Simulation summary

[transition-state theory on r2SCAN+rVV10] α-AlF₃(01-12) with one extra AlF₃ formula unit, ligand transfer F* + HBr → Br* + HF, which hands Br to the added Al atom (originally bonded to 5 F), cell area 1.92 nm² (remark: this method missed its lab check on barriers; the barrier may be largely the molecule's release from another site): log10 of the gas-surface reaction rate per open site in s⁻¹ at 1 Torr and 250 °C, gas phase as the initial state = -3.2, log10 of the gas-surface reaction rate per open site in s⁻¹ at 1 Torr and 350 °C, gas phase as the initial state = -2.2, log10 k (k in s⁻¹) at 150 °C, starting from the adsorbed state = -5.2, log10 k (k in s⁻¹) at 250 °C, starting from the adsorbed state = -1.7, log10 k (k in s⁻¹) at 350 °C, starting from the adsorbed state = 0.8
[RPBE + Boltzmann transport with electron-phonon scattering] InZrCu₂ (Fm-3m, #225) (remark: the same calculation in r2SCAN missed its lab check): resistivity due to electron-phonon scattering at 295 K = 16.8 μΩ cm, carrier mean free path of the electrons at 295 K, as the ρλ product over the electron-phonon resistivity = 8.00 nm
[optB88-vdW//r2SCAN+rVV10] clean (0001) facet of Ru, dicarbonyl(cyclopentadienyl)(ethyl)ruthenium adsorbed, supercell area of 1.01 nm² (remark: not checked against measurements): adsorption energy for molecular (undissociated) adsorption, negative if favorable = -2.55 eV
[r2SCAN+rVV10] cubic zinc-blende AlN with 12.5% of the cations substituted by Mg and 12.5% by Ti, zero pressure, one Al₃₆Mg₆Ti₆N₄₈ SQS (remark: not checked against measurements): lattice constant a = 4.432 angstrom